crystal & symmetry & case & theory & adsorption energy of O by HSE06+D4 [eV] \\
\hline
CuTa16Ge4C8Se8 & R3m, No. 160 & (0001) slab & the study of adsorption in HSE06+D4 (starting from r²SCAN's structures) & 2.76 \\